Simulation summary

Within r2SCAN, F1 Na3 O4 Se1 [I4/mcm] is found to have an E_form of -1.77 eV per atom.